Computed values

r2SCAN meta-GGA run on TaOsSi [P-62m] finished: magnetization M = 0.00 Bohr magnetons per atom
r2SCAN+rVV10 run on CuIn2Br3 [Cmcm] finished: magnetization M = 0.00 Bohr magnetons per atom